the gas-phase reaction e + CHBr → CBr + H⁺ + 2e was studied in ωB97M-V//ωB97X-D3(BJ) (remark: a ground state's spin is unsure), where its thermochemical threshold at 0 K equals 16.90 eV.

The Cu(Ga) defect in beta-gallium sesquioxide in C2/m (charge +1, spin 3/2, on the Ga site with 6 O at a mean 2.00 Å, about Cs symmetry, nucleus: Cu with 6 O at 1.94 to 2.03 Å, part of the defect and with the most spin) was studied in DD-PBE0 on HSE06 geometries (remark: transition-metal guests' couplings missed their lab check; the orbital term is left out, and may be large), where its dipolar ⁶³Cu hyperfine coupling A_dip (A∥ = A_iso + 2A_dip) equals -9.92 MHz.

Within DD-PBE0, V_O in a-In-Ga-Zn-O (In:Ga:Zn = 3:1:2) (EF = E_CBM, μ = ½E(O2)) (remark: a learned potential made the glass; not checked against measurements) is found to have a standard deviation over samples of the lowest formation energy plus long-range migration barrier, charge +2 of 0.25 eV.

The etch step (*O)2Si(OH)2 + HF(g) → (*O)2SiF(OH) + H2O(g) (HF replacing OH, with a neighbouring group of the surface as the proton's relay) on amorphous SiO2 with 4.1 OH per nm² (at a site where one Si atom starts bonded to O at 1.60, O at 1.63, O at 1.64, O at 1.64 Å, 1.45 nm² cell) was studied in ωB97M-V//r2SCAN+rVV10 with a CCSD(T) cluster correction (remark: not checked against measurements; one patch of a glass that a learned potential made; one site of one small amorphous model; the surface is metastable, as it has a lower form), where its energy of adsorption before the reaction step (negative if bound) equals -0.69 eV, its ΔEr from isolated reactants to desorbed products equals -0.09 eV and its reaction energy to the adsorbed products, referenced to the separated reactants, excluding desorption equals -0.33 eV.

Within transition-state theory on ωB97M-V//r2SCAN+rVV10, Mo(CO)6 adsorbed on a full inhibitor layer of CF3COOH (bound by CF3COOH + NH2* → C2O2F3* + NH3; 3.4 per nm²) on amorphous Si3N4 with 4.3 NH2 and 4.3 NH per 100 Å² of surface (1.16 nm² supercell) (remark: not checked against measurements; one patch of a glass that a learned potential made; the slab has a lower form; with estimated vibrations) is found to have an activation energy for molecular desorption from the Arrhenius equation at 250 °C of 0.58 eV, a lg(k_des/s⁻¹), molecular desorption, T = 150 °C of 9.5, a lg(k_des/s⁻¹), molecular desorption, T = 250 °C of 10.8 and a lg(k_des/s⁻¹), molecular desorption, T = 350 °C of 11.7.

the Σ41 (540)[001] symmetric tilt grain boundary in bcc W was studied in PBEsol + Landauer transport (remark: the same calculation in r2SCAN missed its lab check), where its RA product equals 0.783 fΩ m², its 1 − T̄ (T̄ = mean electron transmission probability) equals 41.2 % and its area-normalized Landauer conductance equals 0.5268 ×10¹⁵ S/m².

the Σ57(558)[1-10] STGB in bcc Nb was studied in RPBE (remark: the same calculation in r2SCAN missed its lab check; may depend on the cell's size), where its EGB equals 0.783 J m⁻².

Within PBEsol on r2SCAN+rVV10 geometries, anatase-phase TiO2 in which 1 Sc and 1 V replace Ti atoms in a cell of 8 formula units (energetically most favorable arrangement found, stress-free (P-42m), referred to the ideal anatase cell with a ≤ b) (remark: this method missed its lab check) is found to have an electronic dielectric constant along a of 6.90, a high-frequency dielectric constant along b of 6.90 and a high-frequency relative permittivity parallel to the c axis of 6.43.

Within harmonic transition-state theory on r2SCAN+rVV10//rev-vdW-DF2, the reaction Al(CH3CH(CH2)CH3)2F* → Al(CH3CH(CH2)CH3)2* + F* on Al/Co-terminated CoAl(110) (remark: the same calculation in rev-vdW-DF2 missed its lab check on barriers; only an estimate, as no saddle converged; the slab's lower magnetic state isn't used) is found to have a log10(k1/s⁻¹), forward step, T = 200 °C of 8.1, a log10(k1/s⁻¹), forward step, T = 300 °C of 9.0, a log10(k1/s⁻¹), forward step, T = 400 °C of 9.6, a log10 of the site-normalized backward rate constant in s⁻¹ at unit coverages, 300 °C of 11.8 and a log10 of the fraction of gas-phase collisions with the surface that lead to reaction at 300 °C of 0.0.

a free-standing (100) film of 6 cation layers cut from non-polar orthorhombic (Pbcn) Hf0.5Zr0.5O2 (indexed on a 4.9 × 5.7 × 5.2 Å cell, Hf and Zr in alternate planes, at -3% biaxial strain, bare) was studied in PBEsol on r2SCAN+rVV10 geometries (remark: not checked against measurements), where its parent-crystal energy at the film's strain, referenced to the bulk monoclinic P21/c phase at zero strain equals 168.6 meV per cation.

Within rev-vdW-DF2, the decomposition of adsorbed SiCl2N(C(CH3)(NCH3))(CH3) to adsorbed SiClN(C(CH3)(NCH3))(CH3) and adsorbed Cl over Ni-terminated δ-Ni2Si(100) (indexed with b < a < c) is found to have a Si-Cl separation at the saddle point for the dissociating bond of 3.32 angstrom, a magnitude of the imaginary vibrational wavenumber at the saddle point, slab kept rigid of 25 1/cm, a q_ads(TS), net Bader charge of -0.54 e and a ZPE difference between transition state and initial state of -0.01 eV.

the decomposition of a surface-bound C6 chain to 2 CCC adsorbates on the (110) surface of molybdenum (chain-C6: a chain of bare carbon atoms) was studied in harmonic transition-state theory on rev-vdW-DF2 (remark: this method missed its lab check on barriers), where its log10(k1/s⁻¹), forward step, T = 200 °C equals -0.3, its log10(k1/s⁻¹), forward step, T = 300 °C equals 2.1, its log10(k1/s⁻¹), forward step, T = 400 °C equals 3.8 and its log10 of the site-normalized backward rate constant in s⁻¹ at unit coverages, 300 °C equals 0.6.

Within optB88-vdW//rev-vdW-DF2, the reaction CH2OH* → HCHO* + H* on Al-terminated RuAl(100) (remark: the same calculation in rev-vdW-DF2 missed its lab check) is found to have an activation barrier relative to the adsorbed reactant of 0.57 eV.

Within r2SCAN+rVV10, isolated Cl adatom on an unsupported 1T-PtSe2 monolayer (remark: not checked against measurements) is found to have a defect formation energy in the neutral charge state, with the chemical potential set by Cl2 gas of -0.01 eV.

Al-terminated θ-CuAl2(110) with 8.0 N atoms per nm², deposited at random and annealed (mean of 2 samples, cut with its top layer 1.35 Å above the next (Al) layer, termination variant 1, 163 Å² surface cell) was studied in r2SCAN + Boltzmann transport (remark: this method missed its lab check on pure metals), where its drift-momentum loss fraction 1 − p on electron scattering (specular = 0) equals 0.919, its one surface's contribution to (ρ − ρ0)d in a thick film, averaged over all current directions equals 12.03 μΩ cm nm, its excess resistivity × film thickness per surface, thick-film limit, for current flow along [001] equals 11.23 μΩ cm nm and its excess resistivity × film thickness per surface, thick-film limit, for current flow along [1-10] equals 12.83 μΩ cm nm.

Within rev-vdW-DF2, atomic O adsorbed on Si-terminated C49-TiSi2(021) (axes a < c < b) is found to have a net Bader charge of the adsorbate of -1.43 e, a work function change upon adsorption at one adsorbate per 1.36 nm² of 0.03 eV and a highest unscaled harmonic adsorbate frequency ω_max of 593 1/cm.

Within DFT (PBEsol), Be/O co-substituted B1-GaN (Be on 2.08% of cation sites, O on 2.08% of anion sites) (fully relaxed Ga47BeN47O supercell, one special quasi-random structure) (remark: the same calculation in r2SCAN+rVV10 missed its lab check) is found to have a relative energy with respect to the wurtzite phase of 846.0 meV per formula unit.

Within RPBE, Mo at the [1-210](10-11) STGB in hcp Ru (tilt axis [1-210], boundary plane (10-11)) (areal solute density 1/0.66 nm⁻²) (remark: only its sign in r2SCAN was checked against measurements) is found to have a Rice-Wang change in work of separation per solute atom, solute at its most stable site on either fracture surface (negative if embrittling) of -0.06 eV.

the process Mo(NH2)F4(a) → Mo(HF)(NH)F3(a) on a β-Mo2N(001) slab terminated by Mo/N was studied in rev-vdW-DF2, where its N-H separation at the saddle point for the dissociating bond equals 1.38 angstrom, its transition-state F–H distance for the bond being formed equals 1.12 angstrom, its magnitude of the imaginary vibrational wavenumber at the saddle point, slab kept rigid equals 740 1/cm, its q_ads(TS), net Bader charge equals -1.42 e and its ZPE difference between transition state and initial state equals -0.17 eV.

Within RPBE + harmonic transition-state theory on rescaled rev-vdW-DF2 geometries and vibrations, outward diffusion of H at the ferromagnetic Co(0001) surface (2.1 hydrogen atoms nm⁻², deeper (2.15–4.3 Å) to shallow (≤ 2.15 Å) subsurface site, each the most stable in its range, no quantum tunneling) is found to have a log₁₀(k/s⁻¹) at 200 °C of 5.8, a log₁₀(k/s⁻¹) at 300 °C of 7.1 and a log₁₀(k/s⁻¹) at 400 °C of 8.0.

An In atom (neighbours O at 2.12, 2.16, 2.20, 2.23 and 2.25 Å; nearest metal Ga at 3.04 Å; 2.1 Å from the defect) with the most spin in its sphere at an O vacancy (charge +1; the missing O was bonded to 1 In and 2 Ga; nearest metals Ga at 2.0 Å, In at 2.1 Å, Ga at 2.6 Å, Ga at 2.9 Å and In at 3.6 Å) in amorphous In-Ga oxide (In:Ga = 2:1) was studied in LAK on r2SCAN geometries (remark: not checked against measurements; a learned potential made the glass; the structure isn't a minimum in HSE06; it may ionize in a larger cell; the isotropic part lacks core polarization; this form is never the stable one in HSE06), where its isotropic hyperfine interaction with the indium-115 nucleus equals 2281 MHz, its smallest-magnitude principal value of the ¹¹⁵In hyperfine tensor equals 2224 MHz, its ¹¹⁵In HFCC (intermediate-magnitude principal component) equals 2227 MHz and its principal value of A(¹¹⁵In) with the largest magnitude equals 2391 MHz.

the gas-phase dissociation Ni(CO)3(CNMe) → Ni(CO)3 + CNMe (CNMe: methyl isocyanide) was studied in r2SCAN-D4//ωB97X-D3(BJ) (remark: not checked against measurements), where its bond dissociation energy at 0 K equals 1.51 eV.

Within optB88-vdW//rev-vdW-DF2, the elementary step CCHCHCCHCHCH2CO* + * → CCHCHCCHCHCHCO* + H* on Rh(211) (remark: the same calculation in rev-vdW-DF2 missed its lab check) is found to have an activation barrier relative to the adsorbed reactant of 0.85 eV.

Within LAK on r2SCAN geometries, an O atom (bonded to 3 In and 1 Ga; 3.10 Å from the defect) at an O vacancy holding two H (charge 0; as two H on metals; the missing O was bonded to 2 In, 1 Ga and 1 Zn; nearest metals Ga at 2.0 Å, In at 2.4 Å, Zn at 2.4 Å, In at 2.5 Å and In at 3.2 Å) in a-In–Ga–Zn–O with cation ratio In:Ga:Zn = 4:1:1 (remark: such values missed their lab check; a learned potential made the glass) is found to have a ¹⁷O NMR quadrupolar coupling parameter C_Q of 3.19 MHz.

The Nb(i) defect in hexagonal niobium disilicide in P6222 was studied in r2SCAN + defect scattering theory (remark: not checked against measurements; less reliable, as a host atom has left its site), where its Tr(Δρ0)/(3c) (c → 0) equals 77.0 μΩ cm per at.%, its specific residual resistivity along the a axis (dilute limit) equals 87.4 μΩ cm per at.% and its dilute-limit defect resistivity per at.% for current along c equals 56.2 μΩ cm per at.%.

gaseous ScH(NHMe)2⁻ (doublet, anion of: hydridobis(methylamido)scandium) was studied in ωB97X-D3(BJ), where its distance from central Sc to ligand H equals 1.915 angstrom, its distance from central Sc to ligand N equals 2.033 angstrom, its min ∠H-Sc-N equals 108 deg, its widest angle at scandium between Sc–H and Sc–N bonds equals 116 deg and its angle N-Sc-N equals 108 deg.

the gas-phase reaction PH2(OtBu) → PH2(OH) + Me2C=CH2 was studied in r2SCAN-D4//PBE0-D3(BJ) (remark: not checked against measurements), where its one-step enthalpy of the transition state relative to the reactants at 298 K equals 188.6 kJ/mol.

SnF4 adsorbate on a hydroxylated α-Al2O3(0001) surface with a bridging OH coverage of 15.3 per nm² (molecular adsorbate, areal density 0.73 nm⁻²) was studied in r2SCAN+rVV10 (remark: at best metastable, as a reacted form is lower in r2SCAN+rVV10; a bond of the surface opens), where its net Bader charge of the adsorbate equals -0.24 e and its change in vacuum level on adsorption equals 1.97 eV.

The Ge(S) defect in rhombohedral moly disulfide (lattice site of multiplicity 3 and Wyckoff letter a, bonded to 3 Mo, bond lengths averaging 2.40 Å) was studied in HSE06 hybrid DFT, where its zero-phonon line for hole capture in charge state -2 equals 0.86 eV, its Franck–Condon shift for hole capture at charge -2 equals 0.12 eV, its mean phonon energy Eph for capture of a hole by the -2 charge state equals 24 meV, its HR factor S, lower limit (h⁺ capture, charge state -2) equals 5.3, its classical barrier for nonradiative hole capture in charge state -2 equals 1.09 eV and its luminescence band maximum for radiative capture of a hole by the defect with charge -2 equals 0.74 eV.

the gas-phase dissociative electron attachment e⁻ + Rh(NMe2)3 → Rh(NMe2)2⁻ + NMe2 was studied in B2GP-PLYP-D3(BJ)//ωB97X-D3(BJ) (remark: not checked against measurements; a ground state's spin is unsure), where its thermochemical threshold at 0 K equals 1.88 eV.

polar orthorhombic (Pca21) HfO2 with La on 12.5% of the cation sites and F on 6.25% of the anion sites (stress-free, one quasi-random Hf28La4O60F4 cell) was studied in r2SCAN meta-GGA (remark: not checked against measurements), where its lattice parameter a equals 5.320 angstrom, its lattice parameter b equals 5.110 angstrom and its unit-cell edge c equals 5.170 angstrom.

Within r2SCAN on r2SCAN+rVV10 geometries, a surface O atom (bonded to 2 H and 2 Hf; donating an H bond to O; 0.5 Å below the adsorbate-free surface's top heavy atom) beside reacted SOCl2 (split into ClOS (on Hf and O) and Cl (on Hf)) on hydroxylated m-HfO2(-111) slab with 2.3 singly coordinated and 2.3 bridge-bonded OH groups per nm² of surface (adsorbate coverage of 0.76 per nm²) (remark: other products may be lower) is found to have a Q_Bader of O (ground state) of -1.33 e and a final-state partial charge on O from Bader analysis, including the charge of the core hole of -0.97 e.